First-principles data

According to harmonic transition-state theory on r²SCAN+rVV10//rev-vdW-DF2, Me-amd transfer from adsorbed Al(N(CH3)2)2(Me-amd) to the Al/Rh-terminated RhAl(110) surface (leaving adsorbed Al(N(CH3)2)2) (Me-amd: N,N'-dimethylacetamidinate) (remark: the same calculation in rev-vdW-DF2 missed its lab check on barriers; the barrier may be far too high, as the path may not begin at the reactant's lowest pose) has a log10 of the forward rate constant in s⁻¹ at 200 °C of 9.3, a log10 of the forward rate constant in s⁻¹ at 300 °C of 10.1, a log10 of the forward rate constant in s⁻¹ at 400 °C of 10.7, a log10 of the backward rate constant in site⁻¹ s⁻¹ at 300 °C and unit coverages of 8.2 and a log10 of the probability of reaction per surface impingement from the gas at 300 °C of 0.0.

According to harmonic transition-state theory on optB88-vdW//rev-vdW-DF2, the reaction EtCpH* → (EtCp)* + H* on Ni/Si-terminated NiSi(010) (axes b < a < c) (EtCpH: 1-ethylcyclopentadiene) (remark: the same calculation in rev-vdW-DF2 missed its lab check on barriers) has a log10 of the forward rate constant in s⁻¹ at 200 °C of 4.8, a log10 of the forward rate constant in s⁻¹ at 300 °C of 6.4, a log10 of the forward rate constant in s⁻¹ at 400 °C of 7.5, a log10 of the backward rate constant in site⁻¹ s⁻¹ at 300 °C and unit coverages of 6.2 and a log10 of the probability of reaction per surface impingement from the gas at 300 °C of 0.0.

At the harmonic transition-state theory on r²SCAN+rVV10//rev-vdW-DF2 level, Ti(CH3)(NH)Cl3* → Ti(NH)Cl3* + CH3* on N/Ti-terminated TiN(100) (remark: the same calculation in rev-vdW-DF2 missed its lab check on barriers) shows a log10 of the forward rate constant in s⁻¹ at 200 °C of 0.7, a log10 of the forward rate constant in s⁻¹ at 300 °C of 2.7, a log10 of the forward rate constant in s⁻¹ at 400 °C of 4.1 and a log10 of the backward rate constant in site⁻¹ s⁻¹ at 300 °C and unit coverages of -1.9.

According to harmonic transition-state theory on RPBE//rev-vdW-DF2, the reaction cyclo[CH2CHCHCHCHCH]* → C6H6* + H* on Ru(0001) has a log10 of the forward rate constant in s⁻¹ at 200 °C of 8.5, a log10 of the forward rate constant in s⁻¹ at 300 °C of 9.4, a log10 of the forward rate constant in s⁻¹ at 400 °C of 10.0 and a log10 of the backward rate constant in site⁻¹ s⁻¹ at 300 °C and unit coverages of 3.6.

At the harmonic transition-state theory on optB88-vdW//rev-vdW-DF2 level, the reaction H2O* + I* → HI* + OH* on Mo(321) (remark: the same calculation in rev-vdW-DF2 missed its lab check on barriers) shows a 200 °C forward rate constant per site at unit coverages, log10(k/s⁻¹) of 4.0, a 300 °C forward rate constant per site at unit coverages, log10(k/s⁻¹) of 5.4, a 400 °C forward rate constant per site at unit coverages, log10(k/s⁻¹) of 6.3 and a log10 of the backward rate constant in site⁻¹ s⁻¹ at 300 °C and unit coverages of 11.0.

According to harmonic transition-state theory on rev-vdW-DF2, the reaction BOH* → OH* + B* on W(110) (remark: this method missed its lab check on barriers) has a log10 of the forward rate constant in s⁻¹ at 200 °C of -1.2, a log10 of the forward rate constant in s⁻¹ at 300 °C of 1.1, a log10 of the forward rate constant in s⁻¹ at 400 °C of 2.7 and a log10 of the backward rate constant in site⁻¹ s⁻¹ at 300 °C and unit coverages of 3.1.

At the harmonic transition-state theory on r²SCAN+rVV10//rev-vdW-DF2 level, the dissociation step *CH3CH(CH2)NC(CH3)NC(CH2)CH3 → *CH3C(CH2)NC(CH3)N + *CH3CHCH2 on the (111) facet of Cu (remark: the same calculation in rev-vdW-DF2 missed its lab check on barriers) shows a log10 of the forward rate constant in s⁻¹ at 200 °C of 1.1, a log10 of the forward rate constant in s⁻¹ at 300 °C of 3.3, a log10 of the forward rate constant in s⁻¹ at 400 °C of 4.9 and a log10 of the backward rate constant in site⁻¹ s⁻¹ at 300 °C and unit coverages of 4.9.

According to harmonic transition-state theory on r²SCAN+rVV10//rev-vdW-DF2, the conversion of surface-bound AlH(N(CH3)3) to surface-bound Al(N(CH3)3) plus one H adatom on the aluminum/scandium-terminated (111) face of Al3Sc (remark: the same calculation in rev-vdW-DF2 missed its lab check on barriers) has a log10 of the forward rate constant in s⁻¹ at 200 °C of 11.7, a log10 of the forward rate constant in s⁻¹ at 300 °C of 11.9, a log10 of the forward rate constant in s⁻¹ at 400 °C of 12.1 and a log10 of the backward rate constant in site⁻¹ s⁻¹ at 300 °C and unit coverages of 7.7.